crystal	symmetry	system	theory	remark	result
ZnO (wurtzite)	-	0% biaxial strain in the (0001) plane of the film	DFT-LDA	not checked against measurements	unit-cell parameter a 3.188 Å; c-axis lattice parameter 5.153 Å
InGaZnO4	No. 10	indium monovacancy, cation-ordered model, 6-fold O-coordinated In site, mean neighbour distance 2.19 Å, spin moment 2 μB at charge -1 and 1 μB at charge -2	HISS + one-dimensional multiphonon theory with HSE06 coupling	one charge is never the lowest (negative U); from an extrapolated curve; near or past the s-wave limit, so it only shows fast capture; such values missed their lab check badly, and real capture can be far faster	direct multiphonon hole capture cross-section at room temperature, charge state -2 1.7e-14 cm²
Zr(NEtMe)4 adsorbed on bare Co(0001)	-	coverage 0.68 per nm², intact	r²SCAN+rVV10	-	shortest Zr-Co bond length between adsorbate and surface 3.05 Å; shortest N-Co bond length between adsorbate and surface 2.10 Å; largest Δd(Zr-N) on adsorption 0.109 Å; largest Δd(C-N) on adsorption 0.039 Å; largest Δd(C-H) on adsorption 0.023 Å
gaseous SiFClBr	-	name: bromochlorofluorosilyl radical	ωB97X-D3(BJ)	-	harmonic vibrational frequency of mode 1 of 6 (ascending order) 142 cm^-1; harmonic vibrational frequency of mode 2 of 6 (ascending order) 210 cm^-1; harmonic vibrational frequency of mode 3 of 6 (ascending order) 273 cm^-1; harmonic vibrational frequency of mode 4 of 6 (ascending order) 442 cm^-1; harmonic vibrational frequency of mode 5 of 6 (ascending order) 581 cm^-1; harmonic vibrational frequency of mode 6 of 6 (ascending order) 899 cm^-1
the gas-phase dissociative electron attachment e⁻ + RuCp(dmpd) → RuCp⁻ + dmpd	-	dmpd: 2,4-dimethylpentadienyl	ωB97M-V//ωB97X-D3(BJ)	not checked against measurements; the double hybrid and the other functionals disagree; a ground state's spin is unsure	minimum energy thermochemically required for the reaction at 0 K 4.59 eV
amorphous W45N30O25 (a-W45N30O25)	-	generated by melt quenching	r²SCAN on PBEsol geometries	not fully relaxed; a learned potential made the glass	approximate W contribution to the projected density of states at the Fermi level 87 %; approximate N contribution to the projected density of states at the Fermi level 7 %; approximate O contribution to the projected density of states at the Fermi level 6 %
monoclinic ZrO2	No. 14	vacancy–hydrogen complex (V_O–H_i), charge state -1, at the O site coordinated by 4 Zr at 2.15–2.27 Å	r2SCAN meta-GGA	such values missed their lab check, which had only other elements	initial-state ΔBE(Zr 3d) vs. defect-free crystal (single atom at r = 1.9 Å from defect center) -0.77 eV; initial-state ΔBE(Zr 3d) vs. defect-free crystal (single atom at r = 2.0 Å from defect center) -0.75 eV; initial-state ΔBE(Zr 3d) vs. defect-free crystal (single atom at r = 2.4 Å from defect center) -0.16 eV; initial-state ΔBE(Zr 3d) vs. defect-free crystal (single atom at r = 2.9 Å from defect center) -0.74 eV; initial-state ΔBE(Zr 3d) vs. defect-free crystal (single atom at r = 3.3 Å from defect center) -0.21 eV; initial-state ΔBE(Zr 3d) vs. defect-free crystal (single atom at r = 4.4 Å from defect center) -0.34 eV
gaseous cyclopentadiene (CpH)	-	C atom (bonded to H and 2 C; C-C 1.35 to 1.46 Å; one of 2 alike), free molecule	r²SCAN ΔSCF on r²SCAN+rVV10 geometries	-	C 1s ionization potential (IP, relative to vacuum, aligned to one experimental line) 290.32 eV; EB(C 1s) − EB(C 1s of C bonded to 4 H in gas-phase CH4) -0.52 eV; initial-state contribution to the carbon 1s chemical shift from carbon with 4 bonded hydrogen neighbours in CH4 vapour 0.52 eV; final-state term of ΔBE(C 1s) vs. gas-phase CH4 (reference C bonded to 4 H) -1.04 eV
amorphous In-Ga-Zn oxide (In:Ga:Zn = 1:2:1)	-	O atom (bonded to 1 In and 2 Ga; 2.78 Å from the defect) at an O vacancy (charge 0; the missing O was bonded to 1 In, 2 Ga and 1 Zn; nearest metals Ga at 1.6 Å, In at 1.7 Å, Ga at 2.5 Å, Zn at 2.6 Å and In at 3.8 Å)	HSE06 on r²SCAN geometries	such values missed their lab check; a learned potential made the glass	nuclear quadrupole coupling constant C_Q of ¹⁷O 5.27 MHz
Br-adsorbed NiSi(010) (3.5 atoms/nm² on the bare surface, Pnma setting with b shortest)	-	reaction HBr(g) → Br(surface) + 1/2 H2(g), 1.13 nm² slab cell	RPBE//r²SCAN+rVV10	not checked against measurements; a rebuilt layer, which a real surface needn't reach; the starting surface has a lower form	average reaction energy from zero to this coverage -1.05 eV
CF2 + Br⁺ dissociation channel of isolated CF2Br⁺	-	-	ωB97M-V//ωB97X-D3(BJ)	not checked against measurements	0 K dissociation energy 4.71 eV
Si dangling bond with mixed back-bonding (two C, one N) near nitrided-SiO2-covered 4H-SiC(11-20)	-	0.6 Å into the 4H-SiC from interface 1, total charge 0, reaction: Si• + H2O → Si-OH + H	RPBE + transition-state theory with a kT/h prefactor	one path at one site in one model; an end point may not be fully relaxed; more than one step, with one saddle converged; not checked against measurements	log10 of the ZPE-corrected forward rate constant in s⁻¹ at 125 °C 4.1; log10 of the ZPE-corrected forward rate constant in s⁻¹ at 400 °C 7.9